formula	space group	method	ΔEf [eV atom⁻¹]
NiRhAl2	P4/mmm	r²SCAN+rVV10	-0.89
Pd11Ge2Te2	Fd-3m	r²SCAN+rVV10	-0.38
ordered Sn0.5Si0.5Se0.5S0.5	P21/m	r²SCAN+rVV10	-0.24
Rh6In3SbS4	P2/m	HSE06 hybrid DFT	-0.72
Ba2SiTe4	P21/m	r²SCAN+rVV10	-1.28
La8RhTi7Nb7MoO48	P1	r²SCANh	-3.27
CsTa2WTe2S4	Amm2	r2SCAN meta-GGA	-1.02
AgPt2Se3	P-3m1	r²SCAN+rVV10	-0.36